Relaxed structures from a DFT study of Y on Al's site next to a vacancy of N in AlN (P63mc)

They can include metastable forms, forms that only their symmetry keeps from distorting, and reference structures, such as a clean host or a free molecule. Many lattices were held, and may come from another functional. Learned potentials proposed many of the starting structures, and made any amorphous part.

A supercell with the defect (79 Al, 79 N and 1 Y atoms, net moment 1 μB), relaxed in HSE06:
159
Lattice="-12.4285 0 0 6.2142 -5.3817 9.9579 -1.5536 13.4542 0" pbc="T T T"
Al -12.416 1.807 0.004
Al -10.867 4.482 0.001
Al -7.782 4.468 0.003
Al -4.647 4.519 0
Al -1.54 4.477 0.005
Al -6.257 7.143 0.001
Al -12.406 7.163 0.007
Al -3.003 7.196 0.048
Al -10.883 9.866 0.008
Al -12.451 12.529 -0.001
Al -3.104 12.617 0.005
Al -1.527 9.766 0.055
N -10.879 -0.902 1.895
N -7.769 -0.9 1.896
N -4.661 -0.891 1.899
N -1.553 -0.893 1.905
N -9.322 1.791 1.902
N -6.215 1.797 1.894
N -3.107 1.798 1.895
N 0.003 1.795 1.904
N -10.872 4.484 1.905
N -7.773 4.48 1.906
N -4.66 4.492 1.895
N -1.544 4.479 1.905
N -3.093 7.144 1.948
N -9.32 7.177 1.901
N -6.213 7.174 1.901
N 0.008 7.174 1.909
N -10.87 9.866 1.905
N -7.766 9.865 1.9
N -1.519 9.872 1.955
N -4.653 9.863 2.055
Al -10.876 0.889 2.479
Al -7.763 0.893 2.477
Al -4.661 0.901 2.486
Al -1.557 0.901 2.489
Al -9.325 3.584 2.492
Al -6.21 3.588 2.478
Al -3.108 3.591 2.483
Al 0.005 3.585 2.494
Al -10.868 6.277 2.495
Al -7.767 6.279 2.485
Al -4.663 6.277 2.503
Al -1.539 6.266 2.511
Al -9.316 8.973 2.491
Al -6.216 8.969 2.52
Al -3.086 8.959 2.515
Al 0.021 8.967 2.518
Al -10.876 11.661 2.491
Al -7.764 11.66 2.485
Al -4.664 11.665 2.519
Al -1.553 11.666 2.505
N -9.322 -1.79 4.393
N -6.211 -1.793 4.388
N -3.108 -1.778 4.416
N 0 -1.785 4.404
N -7.758 0.893 4.374
N -4.659 0.9 4.387
N -1.558 0.899 4.386
N 1.553 0.891 4.375
N -9.33 3.589 4.402
N -6.209 3.584 4.374
N -3.113 3.588 4.381
N -0.001 3.587 4.398
N -7.768 6.28 4.378
N -4.668 6.279 4.403
N -1.549 6.276 4.398
N 1.555 6.282 4.399
N -9.321 8.978 4.388
N -6.229 8.957 4.419
N -3.088 8.96 4.421
N 0.01 8.975 4.406
Al -9.317 1.776 4.943
Al -7.755 4.488 4.944
Al -7.763 -0.898 4.974
Al -4.662 -0.892 4.986
Al -1.555 -0.891 4.99
Al 1.555 -0.893 4.988
Al -6.211 1.794 4.969
Al -3.108 1.796 4.976
Al 0 1.782 4.963
Al -4.663 4.484 4.977
Al -1.565 4.485 4.969
Al 1.541 4.492 4.987
Al -9.311 7.185 4.966
Al -6.222 7.17 4.996
Al -3.108 7.172 4.989
Al -0.007 7.183 4.978
Al -7.768 9.87 4.987
Al -4.659 9.864 4.959
Al -1.55 9.872 4.989
Al 1.559 9.872 4.987
N 3.124 1.766 6.834
N -7.743 4.483 6.835
N -6.212 -3.581 6.884
N -3.113 -3.593 6.875
N -0.003 -3.572 6.888
N 3.11 -3.581 6.887
N -7.761 -0.9 6.876
N -4.661 -0.894 6.884
N -1.557 -0.899 6.886
N 1.559 -0.883 6.892
N -6.208 1.791 6.871
N -3.105 1.795 6.879
N -0.001 1.771 6.854
N -4.666 4.482 6.875
N -1.584 4.495 6.856
N 1.525 4.503 6.918
N -9.305 7.192 6.857
N -6.229 7.163 6.898
N -3.117 7.174 6.889
N -0.027 7.2 6.863
Al 3.143 3.563 7.347
Al -0.069 3.558 7.423
Al 1.544 6.357 7.426
Al -6.209 -1.792 7.471
Al -3.11 -1.802 7.463
Al 0.001 -1.78 7.473
Al 3.112 -1.785 7.471
Al -7.754 0.889 7.46
Al -4.656 0.896 7.469
Al -1.558 0.889 7.469
Al 1.565 0.918 7.469
Al -6.209 3.581 7.461
Al -3.12 3.588 7.471
Al -7.785 6.258 7.472
Al -4.668 6.274 7.471
Al -1.562 6.282 7.466
Al -6.217 8.964 7.465
Al -3.112 8.974 7.462
Al -0.008 8.988 7.472
Al 3.114 8.982 7.471
N -0.188 3.482 9.29
N 1.549 6.5 9.293
N -4.672 -4.508 9.372
N -1.556 -4.48 9.368
N 1.534 -4.438 9.368
N 4.68 -4.441 9.369
N -6.202 -1.789 9.371
N -3.114 -1.813 9.369
N 0.007 -1.763 9.374
N 3.111 -1.772 9.371
N -4.651 0.889 9.369
N -1.576 0.861 9.369
N 4.695 0.882 9.362
N 1.593 0.974 9.38
N -6.197 3.567 9.362
N -3.146 3.586 9.368
N -7.819 6.207 9.384
N -4.674 6.273 9.372
N -1.557 6.281 9.368
Y 1.714 4.397 9.761
Al -3.116 -3.603 9.956
Al -0.009 -3.562 9.954
Al 3.103 -3.572 9.953
Al -3.108 1.794 9.956
Al -1.597 4.478 9.955
Al -3.115 7.177 9.953
Al -0.019 7.226 9.954
